Task: estimate the DFT-PBE result for C3 Pb3 Si2 in P3m1.
Answer: density 7.732 g/cm³, mean distance to the nearest neighbour 2.139 Å, lattice constant a 3.417 Å, lattice constant c 15.16 Å and mean distance from the Pb site to its first shell of neighbours 2.714 Å

Q: What does DFT-r2SCAN give for F7 Fe1 K2 Ni1 in Imma?
A: The largest spin moment on one atom is 4.270 μB.

Q: What does DFT-r2SCAN give for Si4 Ti1 W1 in Amm2 (remark: doubtful: it includes the strain energy of another functional's geometry)?
A: The formation energy is -0.17 eV per atom.

Task: estimate the DFT-PBE result for C2 Ta1 V1 in R-3m (under biaxial strain of +1% in the (0001) plane).
Answer: density of states within about 0.2 eV of the Fermi level 0.440 states/eV per atom, mean Fermi velocity 4.694 10⁵ m/s, energy relative to the unstrained cell 3.960 meV/atom and mean in-plane stress, positive in tension 6.246 GPa

Task: estimate the revPBE+D3 result for SnGeSi4O12 in C2 (-1% biaxial strain in the (001) plane).
Answer: hole mass (harmonic mean over directions) 3.008 m_e

Task: estimate the DFT-PBEsol result for Co1 Fe2 Ni3 Pd2 in C2/m.
Answer: volume 11.8 Å³ per atom

Q: What does revPBE+D3 give for zinc hexafluorostannate (ZnSnF₆) in Pm (+2% equibiaxial strain in (100), other strain components zero)?
A: The electron effective mass is 0.49 electron masses.

Task: estimate the DFT-PBEsol result for C1 In1 in Fm-3m.
Answer: bulk modulus 142 GPa